First-principles data

1. InGaZnO4 in a low-density amorphous state at 5.53 g/cm³, O atom (neighbours Zn at 1.93 Å (which has 3 O), Zn at 1.98 Å (4 O), Zn at 2.07 Å (5 O), In at 2.41 Å (6 O); 4.96 Å from the defect) at an O vacancy holding one H (charge 0; as H on metal; the missing O was bonded to 3 In and 1 Ga; nearest metals Ga at 1.9 Å, In at 2.6 Å, In at 2.6 Å, In at 3.2 Å and Ga at 3.2 Å): HSE06 on r2SCAN geometries (remark: not checked against measurements; a learned potential made the glass; this form is never the stable one in HSE06) isotropic ¹⁷O hyperfine coupling -22.4 MHz, principal ¹⁷O hyperfine value (smallest in size) -8.4 MHz, principal ¹⁷O hyperfine value (middle in size) -8.7 MHz, principal ¹⁷O hyperfine value (largest in size) -50.1 MHz